DFT results

Hf$_{9}$Pd$_{11}$ (space group I4/m), on the lattice of Hf9Ni11 | r2SCAN | calculated energy band gap: 0.00 eV
Co$_{2}$VGeSi$_{2}$ (space group P4/mmm) | PBEsol | density: 7.058 g/cm^3 | mean nearest-neighbor separation: 2.413 Å | length of lattice vector a: 2.697 Å | cell parameter along the c axis: 9.628 Å | average nearest-neighbor distance at the 8-coordinate V site: 2.602 Å